Within LAK ΔSCF on r2SCAN geometries, a Hf atom (bonded to 5 O at 2.03 to 2.17 Å and 1 F at 2.15 Å; bonded to the added F; 3.0 Å into the orthorhombic Hf0.5Zr0.5O2 from the electrode's outer plane that the polarization points towards) at interstitial F (2.4 Å into the orthorhombic Hf0.5Zr0.5O2 from the electrode's outer plane that the polarization points towards) in a stack of TiN(111)/orthorhombic Hf0.5Zr0.5O2/TiN(111) stack with 5.6 additional O atoms per nm² (remark: atoms' shifts narrowly missed their lab check; one small model of the interface; the oxide has a head-to-head domain wall; a final state screened by an electron from the metal, up to 1 eV under the poorly screened one; the oxide's binding energies are probably too high) is found to have a Hf 4f core-level shift relative to the free HfF4 molecule (solid BE from E_F, molecular BE from E_vac) of -8.26 eV.
A Hf atom (bonded to 5 O at 2.04 to 2.14 Å and 1 F at 2.28 Å; bonded to the added F; 2.9 Å into the amorphous HfO2 from the electrode's outer plane) at F on O's site (1.8 Å into the amorphous HfO2 from the electrode's outer plane) in a stack of amorphous HfO2 between Ti3AlC(001) electrodes was studied in LAK ΔSCF on r2SCAN geometries (remark: atoms' shifts narrowly missed their lab check; one small model of the interface; the stack's own moments are left out; a final state screened by an electron from the metal, up to 1 eV under the poorly screened one; the oxide's binding energies are probably too high), where its Hf 4f core-level shift relative to the free HfF4 molecule (solid BE from E_F, molecular BE from E_vac) equals -7.98 eV.